Calculated properties

crystal, theory, remark, result
cubic SrMg (111) on top of MAX-phase Ti2AlN (0001), r2SCAN+rVV10, -, work of separation per unit area 2.38 J/m²; closest atomic contact across the interface 2.91 Å; ΔΦ (film relative to the substrate) -1.89 eV
orthorhombic BaSiN2 (010) on C-type Gd2O3 (110), r2SCAN+rVV10 with HSE06 band edges, 4f levels left out, valence band discontinuity ΔEv (positive if higher in the film) 2.62 eV; conduction band discontinuity ΔEc (positive if higher in the film) 1.36 eV
"InP0.125As0.875/Ga0.625In0.375As heterojunction, coherently strained to (001)-oriented InP", HSE06 + SOC, -, conduction band discontinuity ΔEc (positive if higher in the second layer) 0.118 eV; valence band discontinuity ΔEv (positive if higher in the first layer) 0.0370 eV; theoretical bandgap of the first layer 0.447 eV; theoretical bandgap of the second layer 0.602 eV
"F-43m InAs(110) on F-43m TiPtGe(110), fit 2", r2SCAN+rVV10 with HSE06 band edges, -, valence band discontinuity ΔEv (positive if higher in the film) -0.275 eV; conduction band discontinuity ΔEc (positive if higher in the film) -1.49 eV